DFT results

With DFT-r2SCAN, we obtain for ordered Ba$_{0.5}$Ca$_{0.5}$Pd$_{5}$ in Pmmm a width of hyperbolic range of 0.00 eV and a mean interband ε2 from 800 to 2500 nm of 37.
With DFT-r2SCAN, we obtain for dhcp Co in P63/mmc a width of hyperbolic range of 0.00 eV and a mean interband ε2 from 800 to 2500 nm of 37.